Calculated properties

Q: What does PBEsol on r²SCAN+rVV10 geometries give for a free-standing (-111) slab of monoclinic (P21/c) Hf0.5Zr0.5O2 with 6 cation layers (Hf and Zr in alternate planes, bare, doped with 1 Si for Hf per 44 Å² cell, dopants in the middle layers) (remark: not checked against measurements)?
A: The solution energy with α-cristobalite consumed and monoclinic HfO2 released is 1.999 eV per Si and the magnitude of the change in the vacuum-level step ΔE_vac due to doping is 0.39 eV.